Calculated properties

| crystal | symmetry | method | atomic volume [Å³ per atom] |
|---|---|---|---|
| Ba2Ir | Fm-3m | DFT-PBE | 35.1 |
| La2ScMgSb2 | P-4m2 | r2SCAN+rVV10 | 28.2 |
| ordered NaI0.2Cl0.8 | I4/m | DFT-r2SCAN | 24.5 |
| PrPt6B2 | P6/mmm | DFT-r2SCAN | 16.6 |
| La3Co4Ge2Si2 | I4/mmm | DFT-r2SCAN | 18.8 |
| Si(SO4)2 | R-3c | r2SCAN+D4 | 11.3 |
| sulvanite Cu3NbSe4 | - | DFT-r2SCAN | 22.7 |
| K2MgSiTe4 | I-42m | DFT-r2SCAN | 33.4 |